Calculated properties

Compound, Case, Method, Remark, ¹⁷⁷Hf isotropic hyperfine parameter a_iso [MHz], ¹⁷⁷Hf anisotropic hyperfine parameter b (A∥ = a + 2b) [MHz]
m-HfO2, "F_O–F_i complex, charge +1, spin 1/2, on the O site with 3 Hf at a mean 2.08 Å, about C1 symmetry, nucleus: Hf with 7 O at 2.05 to 2.24 Å, 3.06 Å from the atom with the most spin", DFT-HSE06, "a lower, rearranged state exists; the isotropic part lacks core polarization", -6.51, -0.19